Simulation summary

## Si at the Σ7 symmetric tilt GB with (321) boundary plane and [-111] rotation axis in fcc Cu, replacing Cu at the most open boundary site, coverage of one solute atom per 0.96 nm²
r2SCAN results
remark: this method missed its lab check
segregation energy ΔE_seg from a bulk Cu substitutional site (negative if bound): 0.12 eV